Simulation summary

* Cs2(SH)I (P2_1/m, #11): r2SCAN+rVV10 bulk modulus B0 15 GPa
* AcMnO3 (Pm-3m, #221): r2SCAN+rVV10 theoretical density 8.89 g/cm3, energy above the lowest-energy combination of other phases -68 meV atom⁻¹, cohesive energy per atom 6.27 eV/atom, total DOS at the Fermi energy 0.10 per eV per atom
* Er4BTe3 (Cmmm, #65): r2SCAN+rVV10 modulus of elasticity in shear 46 GPa, Young's modulus 113 GPa
* Ag2PbSe2 (P-3m1, #164): rev-vdW-DF2 average volume per atom 24.5 Å³ per atom